Simulation summary

Cd-substituted InP (F-43m, 1.56% Cd occupancy on the In site, 3.1×10²⁰ cm⁻³), periodic array of neutral dopants, at the undoped r2SCAN+rVV10 lattice, no spin-orbit coupling | LAK on r2SCAN geometries (remark: not checked against measurements) | number of mobile holes per impurity atom: 1
heavily doped Si (Fd-3m) with Al substituting for 1.85% of the host atoms (9.2×10²⁰ cm⁻³), periodic array of neutral dopants, at the undoped r2SCAN lattice, no spin-orbit coupling | TASK on r2SCAN geometries (remark: not checked against measurements) | number of mobile holes per impurity atom: 1
P-substituted 2H-WSe₂ (P63/mmc, 1.56% of Se replaced, N_P = 5.0×10²⁰ cm⁻³), bulk layered crystal, periodic array of neutral dopants, at the undoped r2SCAN+rVV10 lattice, no spin-orbit coupling | LAK on r2SCAN+rVV10 geometries (remark: not checked against measurements) | number of mobile holes per impurity atom: 1
1.3×10²¹ cm⁻³ Ga-doped SiC (polytype 4H, P63mc, Si-site dopant fraction 2.78%), periodic array of neutral dopants, site beside 4 C (hexagonal), at the undoped r2SCAN lattice, site symmetry 3m, no spin-orbit coupling | LAK on r2SCAN geometries (remark: not checked against measurements; another form is close in energy, and other methods may prefer it) | number of mobile holes per impurity atom: 1
heavily doped Ge (Fd-3m) with Ga substituting for 0.463% of the host atoms (2.0×10²⁰ cm⁻³), periodic array of neutral dopants, at the undoped r2SCAN lattice, no spin-orbit coupling, conduction band edge taken at L | TASK on r2SCAN geometries (remark: not checked against measurements) | number of mobile holes per impurity atom: 1
heavily doped Si (Fd-3m) with Al substituting for 0.463% of the host atoms (2.3×10²⁰ cm⁻³), periodic array of neutral dopants, at the undoped r2SCAN lattice, no spin-orbit coupling | DFT (r2SCAN) (remark: not checked against measurements) | number of mobile holes per impurity atom: 1
Si (Fd-3m) with B on 0.463% of the Si sites (2.3×10²⁰ cm⁻³), periodic array of neutral dopants, at the undoped r2SCAN lattice, no spin-orbit coupling | DFT (r2SCAN) (remark: not checked against measurements) | number of mobile holes per impurity atom: 1
Ta-substituted 2H-MoSe₂ (P63/mmc, 3.12% of Mo replaced, N_Ta = 5.0×10²⁰ cm⁻³), bulk layered crystal, periodic array of neutral dopants, at the undoped r2SCAN+rVV10 lattice, no spin-orbit coupling | LAK on r2SCAN+rVV10 geometries (remark: not checked against measurements) | number of mobile holes per impurity atom: 1